{"compound": "GaCl3 (gallium chloride)", "space_group": "P-1, #2", "system": "P = 1.5 GPa", "method": "evGW@r2SCAN", "calculated band gap [eV]": 7.52}
{"compound": "YNi3Al2", "space_group": "Cmmm", "method": "HISS", "calculated band gap [eV]": 0.00}
{"compound": "ordered Ge0.125Si0.875", "space_group": "Pmm2, #25", "system": "uniaxial [001] strain of +3%", "method": "GFN1-xTB (tight binding)", "calculated band gap [eV]": 0.23}
{"compound": "beta-Y2Si2O7", "system": "+2% biaxial strain in (001), no Poisson relaxation", "method": "HISS", "calculated band gap [eV]": 7.20}
{"compound": "Ag3VTe4 (silver vanadium telluride)", "space_group": "P-43m, #215", "method": "HSE06", "calculated band gap [eV]": 1.28}
{"compound": "Cs2SrZn2Se4 (cesium strontium zinc selenide)", "space_group": "C2/m, #12", "method": "HSE06", "calculated band gap [eV]": 2.80}
{"compound": "intermetallic VFeRhPt", "space_group": "Pmmm, #47", "method": "r2SCAN+rVV10", "remark": "doubtful", "calculated band gap [eV]": 0.00}
{"compound": "LuAu4", "space_group": "I4/mmm", "system": "on the lattice of LaAu4", "method": "PBEsol", "calculated band gap [eV]": 0.00}
{"compound": "intermetallic Zr2PtPdAl2", "space_group": "P-6m2, #187", "system": "at the lattice parameters of Zr2PtPdGa2", "method": "PBEsol", "calculated band gap [eV]": 0.00}
{"compound": "HfZrPtTeS5", "space_group": "Cm", "method": "OFR2", "calculated band gap [eV]": 0.00}
{"compound": "BeCuAgSnTe4", "space_group": "I-4, #82", "method": "HSE06", "remark": "doubtful", "calculated band gap [eV]": 0.38}
{"compound": "NaAlSe2 (sodium aluminum selenide)", "space_group": "I-42d, #122", "method": "DD-RSH-CAM", "calculated band gap [eV]": 4.48}